Computed values

| crystal | symmetry | system | theory | result |
|---|---|---|---|---|
| AlB3Sb4 | R3m | - | GGA-PBEsol | calculated E_gap 0.0 eV |
| In2GaN3 | P-3m1 | -1.5% uniaxial strain along [0001] | r²SCAN | lowest zone-center optical phonon frequency (negative if imaginary) 87.64 cm⁻¹; average lattice thermal conductivity at 300 K 4.868 W m-1 K-1; κL perpendicular to c at 300 K 4.632 W m-1 K-1; κL along the c axis at 300 K 5.340 W m-1 K-1; average κL at 300 K (isotopically pure) 4.875 W m-1 K-1 |
| tetragonal RhCu2Al | P4/mmm, No. 123 | - | GGA-PBEsol | bulk elastic modulus 185 GPa |
| rhombohedral Zr3TiS8 | R-3m, No. 166 | - | r²SCAN | enthalpy of formation -1.7 eV atom⁻¹ |
| monoclinic In3Ga3Sb2As2P2 | Cm, No. 8 | - | r²SCAN+D3(BJ)-ATM | harmonic average of the effective mass of holes over crystal directions 0.105 mₑ; mixing energy relative to In3Ga3Sb2P4 and In3Ga3Sb2As4 in the Cm structure -2.484 meV/atom |
| rhombohedral Cd4SSe2Te | R3m, No. 160 | - | SevenNet-l3i5 (machine-learned potential) | bulk elastic modulus 59 GPa |
| orthorhombic Ge3Si | Pmma, No. 51 | biaxial ε∥ = -1.5%, (010) plane | Tersoff (force field) | average volume per atom 21 Å³/atom |
| monoclinic GaAlB2As2P2 | Pm, No. 6 | - | r²SCAN | enthalpy of formation -0.2 eV atom⁻¹ |